compound & space group & case & theory & result \\
\hline
In$_{3}$As$_{2}$Sb & Imm2, no. 44 & - & DFT (PBEsol) & lattice constant a 4.412 Å; lattice constant b 13.23 Å; lattice constant c 6.225 Å; density 5.632 g/cm³; mean distance to the nearest neighbour 2.665 Å \\
Si$_{3}$Ge$_{2}$C$_{3}$ & Cmm2, no. 35 & under biaxial strain of -0.75% in the (001) plane & DFT (PBE) & lattice constant a 6.643 Å; lattice constant b 6.752 Å; lattice constant c 4.794 Å; density 4.101 g/cm³; mean distance to the nearest neighbour 2.014 Å; shortest distance from C to its first shell of neighbours 1.954 Å \\
ZrTaC$_{2}$ & P4/mmm, no. 123 & - & DFT (PBEsol) & lattice constant a 3.218 Å; lattice constant c 4.525 Å; density 10.49 g/cm³; mean distance to the nearest neighbour 2.263 Å \\
Fe2Pt3Ni3 & P4mm & - & DFT (PBEsol) & lattice constant a 3.745 Å; lattice constant c 7.169 Å; density 14.41 g/cm³; mean distance to the nearest neighbour 2.519 Å; shortest distance from Ni to its first shell of neighbours 2.453 Å; longest distance from Ni to its first shell of neighbours 2.649 Å \\